{"formula": "GaF3(01-12), fivefold site", "case": "reaction Ga* + 3 F* + CH3SH(g) → Ga vacancy + GaF2(SCH3)(g) + HF(g) at a top Ga atom (originally bonded to 5 F), 2.01 nm² cell", "xc": "r²SCAN+rVV10", "remark": "this method missed its lab check on which materials etch", "overall energy of reaction per atom etched [eV]": 4.45}
{"formula": "clean Mo(110)", "case": "C atom (bonded to 4 C; one of 2 alike) of intact adsorbed 2,2,6,6-tetramethyl-3,5-heptanedione (enol), coverage 0.65 per nm²", "xc": "PBEsol ΔSCF on r²SCAN+rVV10 geometries", "remark": "not checked against measurements", "core-level C 1s binding-energy shift (relative to C bonded to 4 C in gaseous Hthd, a mean over 2 such atoms, after adding the adsorbate-free surface's work function) [eV]": -0.69}
{"formula": "bare (10-10) face of AlN", "case": "N atom (in C10H24N3W; bonded to 2 C and W, and to Al of the surface) of reacted W(NtBu)2(NMe2)2 (split into C10H24N3W (on Al and N) and C2H6N (on Al)), coverage 0.59 per nm²", "xc": "r²SCAN ΔSCF on r²SCAN+rVV10 geometries", "remark": "not checked against measurements; other products may be lower", "N 1s binding energy shift with respect to N bonded to 2 C and W in gas-phase BTBMW [eV]": 0.62, "initial-state part of the N 1s shift (relative to N bonded to 2 C and W in gaseous W(NtBu)2(NMe2)2) [eV]": 1.51, "final-state (screening) part of the N 1s shift (relative to N bonded to 2 C and W in gaseous W(NtBu)2(NMe2)2) [eV]": -0.89}
{"formula": "gaseous Mg(NHMe)(NEtMe)", "case": "name: (ethylmethylamido)(methylamido)magnesium", "xc": "binary-encounter-Bethe (BEB) theory on G0W0 levels//ωB97X-D3(BJ)", "remark": "not checked against measurements", "electron impact energy at maximum σ_ion [eV]": 70}
{"formula": "β-trisilicon tetranitride", "sg": "P63/m", "case": "nearest-neighbor V_N–C_N pair, on the N site with 3 Si neighbours at a mean 1.73 Å and the N site with 3 Si neighbours at a mean 1.74 Å, net spin 0 μB at charge +2 and 1 μB at charge +1, in a metastable form at charge +1", "xc": "DD-r²SCAN", "remark": "one charge is never the lowest (negative U); such values missed their lab check", "vertical transition energy for radiative electron capture, initial charge state +2 [eV]": 2.88, "E_abs for electron photoemission to the conduction band from q = +1 (vertical) [eV]": 6.70, "vertical emission energy for radiative hole capture at charge state +1 [eV]": 0.25, "vertical absorption energy for exciting a valence band electron to the defect at charge +2 [eV]": 4.07}
{"formula": "HBr/SnO2(110) (rutile, 0.8 molecules nm⁻² adsorbed on the clean surface)", "case": "1.29 nm² cell", "xc": "r²SCAN+rVV10", "remark": "from a provisional projection; sensitive to the slab's thickness", "mean H-O ICOHP for added H bonded to 1 O [eV]": -9.00, "mean ICOBI per H–O bond, added H with 1 O neighbours": 0.75}
{"formula": "bare hexagonal La2O3(0001)", "case": "etch step CH2F2(g) → CH2F (on 1 La and 1 O) + F (on 3 La), with the surface's La-O formed (CH2F2 breaking its C-F bond), 1.20 nm² cell", "xc": "HSE06-D3(BJ)//r²SCAN+rVV10", "calculated initial thin-slab band gap including surface states [eV]": 5.38, "vacuum-referenced highest occupied eigenvalue of the slab prior to the step [eV]": -6.45, "position of the slab's lowest empty level prior to reaction, with the vacuum level set to zero [eV]": -1.07, "calculated electronic gap of the thin slab model at the TS geometry, counting surface states [eV]": 3.88, "calculated E_g of the thin slab with adsorbed products, surface states included [eV]": 5.15}
{"formula": "a-In-Ga-O (cation ratio In:Ga = 1:2)", "case": "O atom (bonded to 3 In; 3.11 Å from the defect) at an O vacancy holding one H (charge -1; as H on metal; the missing O was bonded to 1 In and 2 Ga; nearest metals Ga at 1.8 Å, In at 2.1 Å, Ga at 2.4 Å, In at 3.0 Å and Ga at 3.6 Å)", "xc": "r2SCAN", "remark": "such values missed their lab check; a learned potential made the glass; it may ionize in a larger cell; metals trap two of the electrons, and in HSE06 such forms are almost never as stable as charge +1", "¹⁷O C_Q [MHz]": 3.53, "EFG tensor asymmetry": 0.39}